DFT results

Q: What does r2SCAN+rVV10 give for a surface Rh atom (bonded to 9 Rh, and to C and Si of the adsorbate; 0.3 Å above the adsorbate-free surface's top heavy atom) beside reacted SiMe3Cl (split into C2H6Si (on Rh), CH3 (on Rh) and Cl (on Rh)) on pristine Rh(111) (coverage 1.01 per nm²) (remark: other products may be lower)?
A: The d_min(Rh–Rh) is 2.62 Å, the maximum Rh–Rh bond length is 2.88 Å, the Rh(surface)-C(adsorbate) bond distance is 2.12 Å and the Rh(surface)-Si(adsorbate) bond distance is 2.36 Å.